Task: estimate the PBEsol on HSE06 geometries result for a Sc–Li defect pair (ScAl–LiAl) in AlN (charge -1, spin 1/2, about Cs symmetry, nucleus: Al with 4 N at 1.85 to 1.91 Å, 1.85 Å from the atom with the most spin, mean of 2 alike).
Answer: aluminum-27 nuclear quadrupole coupling eQV_zz/h 5.18 MHz and net spin within the atom's Voronoi cell 0.000 electrons

Q: What does HSE06 give for Ga on Al's site next to N on O's site in α-Al2O3 in R-3c (charge +2, spin 1/2, about C1 symmetry, nucleus: Al with 6 O at 1.84 to 2.04 Å, 2.88 Å from the atom with the most spin)?
A: The aluminum-27 nuclear quadrupole coupling eQV_zz/h is 6.29 MHz, the EFG asymmetry (Vxx − Vyy)/Vzz is 0.44, the net spin within the atom's Voronoi cell is 0.008 electrons, the atomic s spin population ρs (PAW sphere) is 0.002 electrons, the spin-up minus spin-down p occupation in the atom's PAW sphere is 0.004 electrons and the d-orbital spin population in the atom's PAW sphere is 0.002 electrons.